Calculated properties

With DFT (PBEsol), we obtain for Cs2F6IrK [Fm-3m, cubic] a νH of 0.319, a polycrystalline P-wave velocity of 3.314 km s⁻¹, a polycrystalline shear wave velocity of 1.709 km s⁻¹ and a Debye temperature from elastic constants of 215.2 K.